Computed values

alpha-plumbic oxide in Pbcn, orthorhombic, (010)-oriented surface, slab thickness = 11.9 Å | PBEsol | surface energy γ: 1.0 J m-2
RuIr in P-6m2, hexagonal, (11-20)-oriented surface, slab thickness = 4.1 Å | r2SCAN | surface energy γ: 3.3 J m-2
AuCu in R-3m, rhombohedral, (10-10)-oriented surface, slab thickness = 12.2 Å | PBEsol | surface energy γ: 1.3 J m-2
ZrNb2Mo2 in Cmcm, orthorhombic, (001)-oriented surface, slab thickness = 7.0 Å | PET-MAD-S 1.6 (machine-learned potential) | surface energy γ: 2.3 J m-2
Y3ScIn4 in P4/mmm, (110) surface, 5.1 Å film | AM05 (remark: doubtful: it includes the strain energy of another functional's geometry) | surface energy γ: 1.1 J m-2
NiCuAl2 in R3m, rhombohedral, (11-20)-oriented surface, slab thickness = 6.8 Å | EAM (force field) | surface energy γ: 1.4 J m-2
KAuCl4 (potassium chloroaurate) in P21/c, monoclinic, (001)-oriented surface, slab thickness = 6.0 Å | PBEsol | surface energy γ: 0.1 J m-2
ScSH in P-6m2, hexagonal, (11-20)-oriented surface, slab thickness = 8.7 Å | WC | surface energy γ: 1.4 J m-2